First-principles data

Calculations on an N atom (bonded to 2 C and Zr, and to Ti of the surface; one of 3 alike) of intact adsorbed Zr(NMe2)4 on clean (001)-oriented C54 TiSi2 surface (at a coverage of 0.64/nm²) with r2SCAN+rVV10 (remark: the thin slab distorts; the surface is metastable, as it has a lower form; a bond of the surface opens) yield a shortest N–C bond length of 1.47 Å, a maximum bond distance r_max(N–C) of 1.48 Å, a N-Zr bond distance of 2.26 Å, a N(adsorbate)-Ti(surface) bond distance of 2.18 Å and a z − z(top heavy atom of the adsorbate-free surface) of 2.2 Å.